Calculated properties

* HgGeF6 (R-3): PBE0 bulk modulus 17 GPa
* NaPbIrH6 (F-43m, cubic): LC-ωPBE bulk modulus 47 GPa
* Nb4InGeN2 (P-6m2, hexagonal): PBEsol bulk modulus 190 GPa
* MgZn5S5Se (Cm, monoclinic): PET-OMAD-S (machine-learned potential) bulk modulus 69 GPa
* TiNbPd4 (Pmmm): PBEsol bulk modulus 205 GPa
* AuCoTe2 (P63/mmc, hexagonal): PET-MAD-S 1.6 (machine-learned potential) bulk modulus 74 GPa
* TiCoAg (I4mm): PBEsol bulk modulus 155 GPa
* TaMo (Cmmm): PET-OMAD-S (machine-learned potential) bulk modulus 218 GPa
* In5GaP4Bi2 (P3m1, trigonal): PBEsol bulk modulus 52 GPa
* Ga5Al3Sb8 (P3m1, trigonal): PET-OMat-S (machine-learned potential) bulk modulus 45 GPa
* SnPb3Ge4 (P3m1): HSE06 bulk modulus 44 GPa
* Sr2Mg3AsP7 (Cm, monoclinic): PBEsol bulk modulus 57 GPa
* BaSr3Sn4O12 (P4/mmm, tetragonal): MACE-MPA-0 (machine-learned potential) bulk modulus 137 GPa
* MgZnLa4N4 (Cmmm, orthorhombic): PBEsol bulk modulus 101 GPa
* SnMgTe2 (P3m1, trigonal): rVV10 bulk modulus 26 GPa
* HgZn3S3Te (P3m1): PBEsol bulk modulus 63 GPa